Simulation summary

CaPtGe (Imm2) by r2SCAN meta-GGA → 5d-projected electron count per Pt site in the occupied bands 9.2, platinum 5d band centre (filled states only, Fermi level at zero) -3.15 eV, 4s-projected electron count per Ge site in the occupied bands 1.6, germanium 4s band centre (filled states only, Fermi level at zero) -8.70 eV, 4p-projected electron count per Ge site in the occupied bands 3.2, germanium 4p band centre (filled states only, Fermi level at zero) -3.00 eV
Rh2PtGa3 (P-3m1) by r2SCAN meta-GGA → 4p-projected electron count per Ga site in the occupied bands 2.1, gallium 4p band centre (filled states only, Fermi level at zero) -5.07 eV
Co₂ZnSi (Fm3̄m) by r2SCAN meta-GGA → 3d-projected electron count per Co site in the occupied bands 8.1, cobalt 3d band centre (filled states only, Fermi level at zero) -2.00 eV, 3d-projected electron count per Zn site in the occupied bands 9.9, zinc 3d band centre (filled states only, Fermi level at zero) -7.79 eV, 3p-projected electron count per Si site in the occupied bands 3.3, silicon 3p band centre (filled states only, Fermi level at zero) -5.02 eV
La₃Ag₄Ga₂ (C2/m) by r2SCAN meta-GGA → 4s-projected electron count per Ga site in the occupied bands 1.3, gallium 4s band centre (filled states only, Fermi level at zero) -6.21 eV, 4p-projected electron count per Ga site in the occupied bands 2.4, gallium 4p band centre (filled states only, Fermi level at zero) -1.69 eV
Y5NiRu4 (P4/mmm) by r2SCAN meta-GGA → 4d-projected electron count per Y site in the occupied bands 2.1, yttrium 4d band centre (filled states only, Fermi level at zero) -1.85 eV, 3d-projected electron count per Ni site in the occupied bands 8.9, nickel 3d band centre (filled states only, Fermi level at zero) -1.58 eV, 4d-projected electron count per Ru site in the occupied bands 7.5, ruthenium 4d band centre (filled states only, Fermi level at zero) -1.47 eV
HfMnRh₆ (P4/mmm) by r2SCAN meta-GGA → 5d-projected electron count per Hf site in the occupied bands 2.9, hafnium 5d band centre (filled states only, Fermi level at zero) -3.02 eV, 3d-projected electron count per Mn site in the occupied bands 5.5, manganese 3d band centre (filled states only, Fermi level at zero) -2.84 eV, 4d-projected electron count per Rh site in the occupied bands 8.3, rhodium 4d band centre (filled states only, Fermi level at zero) -2.71 eV
La₂RhCu₃ (Pmm2) by r2SCAN meta-GGA → 3d-projected electron count per Cu site in the occupied bands 9.7, copper 3d band centre (filled states only, Fermi level at zero) -3.16 eV
CaLaFeVO6 (Pc) by r²SCAN+U → 5d-projected electron count per La site in the occupied bands 1.2, occupied La 5d band centre relative to the VBM -4.18 eV, 4f-projected electron count per La site in the occupied bands 0.2, occupied La 4f band centre relative to the VBM -3.11 eV, 3d-projected electron count per Fe site in the occupied bands 5.6, occupied Fe 3d band centre relative to the VBM -6.69 eV
Mg₂Au₆Zn (P4₂/mnm) by r2SCAN meta-GGA → 5d-projected electron count per Au site in the occupied bands 9.8, gold 5d band centre (filled states only, Fermi level at zero) -4.77 eV, 3d-projected electron count per Zn site in the occupied bands 10, zinc 3d band centre (filled states only, Fermi level at zero) -7.74 eV
Ba₂SrBi₂ (Cmc2₁) by r²SCAN+rVV10 → 5p-projected electron count per Ba site in the occupied bands 6.0, occupied Ba 5p band centre relative to the VBM -13.68 eV, 6s-projected electron count per Bi site in the occupied bands 1.8, occupied Bi 6s band centre relative to the VBM -9.43 eV, 6p-projected electron count per Bi site in the occupied bands 4.9, occupied Bi 6p band centre relative to the VBM -0.87 eV
La₂AuScTe₅ (Cmc2₁) by r²SCAN+rVV10 → 5d-projected electron count per La site in the occupied bands 1.9, 4f-projected electron count per La site in the occupied bands 0.2, occupied La 4f band centre relative to the VBM -2.10 eV, 5d-projected electron count per Au site in the occupied bands 9.7, occupied Au 5d band centre relative to the VBM -4.76 eV, 3d-projected electron count per Sc site in the occupied bands 1.8
Sr₂Ir₃PtAs₄ (P4̄m2) by r2SCAN meta-GGA → 5d-projected electron count per Ir site in the occupied bands 8.1, iridium 5d band centre (filled states only, Fermi level at zero) -3.00 eV, 5d-projected electron count per Pt site in the occupied bands 8.9, platinum 5d band centre (filled states only, Fermi level at zero) -3.70 eV, 4s-projected electron count per As site in the occupied bands 1.7, arsenic 4s band centre (filled states only, Fermi level at zero) -12.08 eV
Sc2ZrN2 (R-3m) by r2SCAN meta-GGA → 3d-projected electron count per Sc site in the occupied bands 1.7, scandium 3d band centre (filled states only, Fermi level at zero) -2.57 eV, 4d-projected electron count per Zr site in the occupied bands 2.5, zirconium 4d band centre (filled states only, Fermi level at zero) -3.91 eV, 2p-projected electron count per N site in the occupied bands 4.2, nitrogen 2p band centre (filled states only, Fermi level at zero) -4.92 eV
CsCrVCl₆ (P312) by r²SCAN+U+rVV10 → 3p-projected electron count per Cl site in the occupied bands 5.5, occupied Cl 3p band centre relative to the VBM -3.68 eV
C₁₈H₁₄N₄ (P1̄) by r²SCAN+rVV10 → 2p-projected electron count per C site in the occupied bands 2.7, occupied C 2p band centre relative to the VBM -5.16 eV, 1s-projected electron count per H site in the occupied bands 0.7, occupied H 1s band centre relative to the VBM -5.94 eV, 2p-projected electron count per N site in the occupied bands 3.5, occupied N 2p band centre relative to the VBM -3.87 eV
SrRuRhAs₂ (I4̄m2) by r2SCAN meta-GGA → 4p-projected electron count per As site in the occupied bands 3.7, arsenic 4p band centre (filled states only, Fermi level at zero) -4.38 eV